First-principles data

Calculations on a Ga atom (bonded to 4 O; 3.05 Å from the defect) at an O vacancy holding two H (charge +2; as one H on metal and a hydroxyl; the missing O was bonded to 1 Ga and 3 Zn; nearest metals Ga at 1.7 Å, Zn at 2.1 Å, Zn at 2.2 Å, Zn at 2.7 Å and Ga at 3.0 Å) in a-In–Ga–Zn–O with cation ratio In:Ga:Zn = 1:3:2 with r²SCAN (remark: not checked against measurements; a learned potential made the glass; includes a lasting rearrangement of the glass; without the cell's charged background, about 0.2 eV higher per unit of positive charge; with the core hole its sign may differ) yield a Ga 1s BE shift (initial state only) vs. mean Ga BE of the defect-free film of 0.09 eV and an initial-state ΔBE(Ga 1s) vs. the same atom without the defect of 0.22 eV. Calculations on a Ga atom (bonded to 4 O; 3.55 Å from the defect) at an O vacancy holding one H (charge -1; as H on metal; the missing O was bonded to 2 In and 1 Ga; nearest metals Ga at 2.0 Å, In at 2.6 Å, In at 2.9 Å, Ga at 2.9 Å and Zn at 3.3 Å) in reduced-density amorphous InGaZnO<sub>4</sub> (ρ = 5.53 g cm⁻³) with r²SCAN (remark: not checked against measurements; a learned potential made the glass; metals trap two of the electrons, and in HSE06 such forms are almost never as stable as charge +1; without the cell's charged background, about 0.2 eV higher per unit of positive charge; with the core hole its sign may differ) yield a Ga 1s BE shift (initial state only) vs. mean Ga BE of the defect-free film of -0.13 eV and an initial-state ΔBE(Ga 1s) vs. the same atom without the defect of 0.06 eV. With r²SCAN, we obtain for a Ga atom (bonded to 5 O; 2.35 Å from the defect) at interstitial H (charge +1; as a hydroxyl; nearest metals Ga at 2.3 Å, Ga at 2.6 Å, Ga at 2.7 Å, Ga at 2.8 Å and Ga at 2.9 Å) in Ga<sub>2</sub>O<sub>3</sub> with an amorphous structure (remark: not checked against measurements; a learned potential made the glass; includes a lasting rearrangement of the glass; without the cell's charged background, about 0.2 eV higher per unit of positive charge; with the core hole its sign may differ) a Ga 1s BE shift (initial state only) vs. mean Ga BE of the defect-free film of 0.20 eV and an initial-state ΔBE(Ga 1s) vs. the same atom without the defect of 0.09 eV. With r²SCAN, we obtain for a Ga atom (bonded to 4 O; to 5 O without the defect; 3.21 Å from the defect) at interstitial H (charge +1; as a hydroxyl; nearest metals Zn at 2.4 Å, Ga at 2.4 Å, In at 2.4 Å, Ga at 2.8 Å and In at 2.8 Å) in a-In–Ga–Zn–O with cation ratio In:Ga:Zn = 1:2:1 (remark: not checked against measurements; a learned potential made the glass; without the cell's charged background, about 0.2 eV higher per unit of positive charge; with the core hole its sign may differ) a Ga 1s BE shift (initial state only) vs. mean Ga BE of the defect-free film of 0.33 eV and an initial-state ΔBE(Ga 1s) vs. the same atom without the defect of 0.21 eV.